Within Stillinger-Weber (force field), Zn5Hg3S8 (P3m1, No. 156) is found to have a second-order elastic constant C44 of 22.09 GPa, a polycrystalline Poisson's ratio ν (Hill average) of 0.356, a longitudinal wave velocity of the polycrystalline aggregate of 4.651 km/s, a polycrystalline transverse sound velocity of 2.200 km/s and an elastic Debye temperature θD of 264.3 K.
Ba2Ag2S2Se (C2/m) was studied in HSE06, where its calculated band gap equals 2.0 eV.
Within PBEsol, Sr2MoWO8 (I-4, No. 82) is found to have a ne − no of 0.013.
chalcopyrite lithium gallium telluride was studied in LDA, where its electron band mass equals 0.45 m0.
Within optB86b-vdW, K2PbCl6 (P-3m1) is found to have an electron band mass of 0.42 m0.
Within MACE-MPA-0 (machine-learned potential), CuPt (P4/mmm) (remark: without LO-TO splitting) is found to have a top zone-centre optical mode of 200 1/cm.
Sc3Se2S (Immm, No. 71) (uniaxial [001] strain of +1%) was studied in r2SCAN, where its frequency of the lowest Γ-point optical mode (negative values denote imaginary frequencies) equals 97.30 1/cm.
La2Ni4AsPN2 (Amm2) was studied in HSE06, where its calculated band gap equals 0.0 eV.